Simulation summary

Within HISS, N on O's site near the interface of amorphous Al2O3 on amorphous InGaZn4O7 (6.4 Å into the amorphous InGaZn4O7 from interface 1, at a site bonded to 1 Ga + 1 In + 2 Zn) (remark: one site in one model; a nearby site is lower; a lower state of another sort isn't counted; includes a wider rearrangement of the stack; not converged with the cell's size; the same calculation in HSE06 missed its lab check) is found to have an effective correlation energy U (charge +4) of -0.31 eV. N vacancy near the amorphous Al2O3/amorphous Si3N4 interface (distance to interface 2 = 1.8 Å, in a-Si3N4, Si coordination number 3) was studied in HISS (remark: one site in one model; the same calculation in HSE06 missed its lab check), where its effective correlation energy U (charge +2) equals -0.84 eV, its effective correlation energy U (charge +1) equals 2.32 eV and its effective correlation energy U (charge 0) equals 0.16 eV. missing O atom near the interface of a HfO2 film on Ge(001) (0.2 Å into the amorphous HfO2 from interface 2, the lower (001) face of Ge against HfO2, at a site bonded to 2 Ge + 1 Hf) was studied in TASK (remark: one site in one model; includes a wider rearrangement of the stack; the same calculation in HSE06 missed its lab check), where its effective correlation energy U (charge -1) equals -1.02 eV. Within r²SCAN, a missing aluminum atom near the interface of Al0.5Ga0.5N coherently grown on GaN(0001) (3.5 Å deep in Al0.5Ga0.5N, from interface 2 (N-polar (000-1) GaN against Al0.5Ga0.5N), 4-fold N coordinated) (remark: one site in one model; the defect moves or rebonds away from this site; not converged with the cell's size; the same calculation in HSE06 missed its lab check) is found to have an effective correlation energy U (charge +3) of 0.93 eV. near-interfacial oxygen vacancy in the Al2SiO5/GaN(0001) system (depth 4.0 Å in a-Al2SiO5 from interface 1 (Ga-face GaN (0001) against Al2SiO5), site coordinated by 2 Al and 1 Si) was studied in r²SCAN (remark: one site in one model; a nearby site is lower; a lower state of another sort isn't counted; includes a wider rearrangement of the stack; a lower structure may be missing; the same calculation in HSE06 missed its lab check), where its effective correlation energy U (charge +1) equals -1.13 eV. Within TASK, interstitial O near the interface of SiO2 on the polar faces of 4H-SiC (2.2 Å into the 4H-SiC from interface 2, the C face, (000-1), of 4H-SiC against SiO2, bonded to 3 Si at charge +2, bonded to 1 C + 2 Si at charge -2) (remark: one site in one model; includes a wider rearrangement of the stack; involves a charge that breaks a bond of the interface's own; the defect moves or rebonds away from this site; its depth differs with its charge; the same calculation in HSE06 missed its lab check) is found to have an effective correlation energy U (charge +1) of 0.95 eV and an effective correlation energy U (charge 0) of 0.91 eV. Within TASK, O_i point defect near the interface of a-HfO2 on a-Al2O3 (inside the amorphous Al2O3 film, 4.9 Å off interface 1, 0 state bonded to 2 aluminum and 1 oxygen, -2 state bonded to 3 aluminum) (remark: one site in one model; the defect moves or rebonds away from this site; not converged with the cell's size; its depth differs with its charge; the same calculation in HSE06 missed its lab check) is found to have an effective correlation energy U (charge -1) of -0.44 eV. Within HSE06 (relaxed in HSE06), interstitial O in loosely packed, low-density amorphous InGaZnO4 (5.24 g/cm³) (at a site where it rests at charge 0 as a peroxide ion, with O bonded to Zn at 1.96 Å, Zn at 2.10 Å, In at 2.23 Å, and O bonded to Zn at 2.01 Å, In at 2.32 Å) (remark: a learned potential made the glass; not checked against measurements, and a related check on crystals missed; one site in one model; a lower form exists) is found to have an effective correlation energy U of -0.88 eV. a Ge dangling bond (backed by three O) near the interface of GeO2 on Ge(110) (2.0 Å into the amorphous GeO2 from interface 2) was studied in HSE (remark: one site in one model; this method missed its lab check), where its effective correlation energy U (charge 0) equals 0.61 eV. Within HISS, near-interfacial aluminum vacancy in the Al2O3/Al0.25Ga0.75N(0001) system (3.4 Å deep in Al0.25Ga0.75N from interface 1, the Ga-polar (0001) face of Al0.25Ga0.75N in contact with Al2O3, 4-fold N coordinated) (remark: one site in one model; the same calculation in HSE06 missed its lab check) is found to have an effective correlation energy U (charge -1) of 0.52 eV and an effective correlation energy U (charge -2) of 0.64 eV. interstitial oxygen close to the interface of m-ZrO2(001) with amorphous SiO2 (3.6 Å into the monoclinic ZrO2 from interface 1, bonded to 1 O + 3 Zr at charge +2, bonded to 3 Zr at charge -2) was studied in HISS (remark: one site in one model; includes a wider rearrangement of the stack; the defect moves or rebonds away from this site; its depth differs with its charge; the same calculation in HSE06 missed its lab check), where its effective correlation energy U (charge -1) equals -2.24 eV. O_i point defect near the interface of a-HfO2 on a-InGaZn4O7 (inside the amorphous HfO2 film, 2.4 Å off interface 1, +2 state bonded to 3 hafnium and 1 oxygen, -2 state bonded to 4 hafnium) was studied in r²SCAN (remark: one site in one model; includes a wider rearrangement of the stack; the defect moves or rebonds away from this site; not converged with the cell's size; the same calculation in HSE06 missed its lab check), where its effective correlation energy U (charge -1) equals -1.29 eV. Within HSE, an O vacancy near the amorphous SiO2/β-Ga2O3(-201) interface (distance to interface 1 = 5.7 Å, in a-SiO2, Si coordination number 2) (remark: one site in one model; not converged with the cell's size; this method missed its lab check) is found to have an effective correlation energy U (charge +1) of -1.92 eV. interstitial H near the interface of SiO2 on Si(110) (3.0 Å into the amorphous SiO2 from interface 2, bonded to 1 O at charge +1, bonded to 1 Si at charge -1) was studied in HSE (remark: one site in one model; its rebonding leaves an atom further out short of a bond; the H stays a proton, with its electrons on the stack's own atoms; its depth differs with its charge; this method missed its lab check), where its effective correlation energy U (charge 0) equals -0.38 eV. O_i point defect near the interface of a-Al2O3 on a-InGaZnO4 (interface 2, 6.0 Å deep in a-InGaZnO4, charge +2 bonded to 2 O, charge -2 bonded to 1 Ga + 3 In + 1 Zn) was studied in TASK (remark: one site in one model; includes a wider rearrangement of the stack; the defect moves or rebonds away from this site; not converged with the cell's size; the same calculation in HSE06 missed its lab check), where its effective correlation energy U (charge +1) equals 0.24 eV and its effective correlation energy U (charge -1) equals -0.70 eV. Within TASK, a missing arsenic atom near the interface of In0.5Al0.5As coherently grown on In0.5Ga0.5As(001) (at a depth of 3.7 Å in the In0.5Ga0.5As from interface 1, with 2 Ga + 2 In as nearest neighbors) (remark: one site in one model; the defect moves or rebonds away from this site; not converged with the cell's size; the same calculation in HSE06 missed its lab check) is found to have an effective correlation energy U (charge -2) of -0.16 eV.